We ran ωB97M-V//ωB97X-D3(BJ) on the gas-phase dissociative ionization e⁻ + CoBr(CO)3 → Co(CO)3⁺ + Br + 2 e⁻ (remark: not checked against measurements; a ground state's spin is unsure) and found that its thermochemical threshold energy at 0 K is 9.90 eV.
When the gas-phase dissociative electron attachment e⁻ + InHCl2 → InHCl + Cl⁻ is calculated with B2GP-PLYP-D3(BJ)//ωB97X-D3(BJ) (remark: not checked against measurements), the thermochemical threshold energy at 0 K is 0.35 eV.
When the gas-phase dissociative ionization e⁻ + PMe2(NHtBu) → PMe2⁺ + NHtBu + 2 e⁻ is calculated with PBE0-D3(BJ)//ωB97X-D3(BJ) (remark: not checked against measurements), the thermochemical threshold energy at 0 K is 11.07 eV.
When the gas-phase DEA reaction AlCl(NiPr2) + e⁻ → Al(NiPr2) + Cl⁻ is calculated with ωB97M-V//ωB97X-D3(BJ) (remark: not checked against measurements), the thermochemical threshold energy at 0 K is -0.40 eV.
When the gas-phase ion-pair formation e⁻ + MoH4 → MoH3⁺ (rearranged) + H⁻ + e⁻ is calculated with CCSD(T)//ωB97X-D3(BJ) (remark: not checked against measurements), the thermochemical threshold energy at 0 K is 9.21 eV.
When dissociative electron attachment to gas-phase SnCl4(OH2) producing SnCl4⁻ and H2O is calculated with PBE0-D3(BJ)//ωB97X-D3(BJ) (remark: not checked against measurements), the thermochemical threshold energy at 0 K is -2.25 eV.
We ran CCSD(T)//ωB97X-D3(BJ) on the CCl⁺ + H + 2e⁻ channel in electron ionization of gaseous CHCl (remark: a ground state's spin is unsure; spin-contaminated) and found that its thermochemical threshold energy at 0 K is 12.08 eV.
We ran PBE0-D3(BJ)//ωB97X-D3(BJ) on the reaction Al(OH)(g) + e⁻ → Al(g) + OH⁺(g) + 2e⁻ (remark: not checked against measurements) and found that its thermochemical threshold energy at 0 K is 18.35 eV.